Calculated properties

| formula | symmetry | case | method | surface energy per unit area [J/m^2] |
|---|---|---|---|---|
| (1 $\bar{1}$ 0) PbGe$_{51}$ surface | P1 | - | DFT-r2SCAN | 1.02 |
| Li2MgCl4 | Fd-3m | (210) surface | DFT-r2SCAN | 0.31 |
| (2 1 0) NbTa surface | P4$_2$/mmc | - | DFT-r2SCAN | 2.40 |
| TaNi12CuZn2 | I4/mmm | (001) surface | DFT-r2SCAN | 2.43 |